## alpha-quartz SiO2 (P3221), vacancy of O next to a vacancy of O, net spin 1 μB at charge +3 and 0 μB at charge +2, in a metastable form at charge +2
HISS results
remark: one charge is never the lowest (negative U); an unsure charge correction; such values missed their lab check
ΔE_rel at q = +3, initial geometry q = +2: 1.99 eV
ΔE_rel at q = +2, initial geometry q = +3: 2.86 eV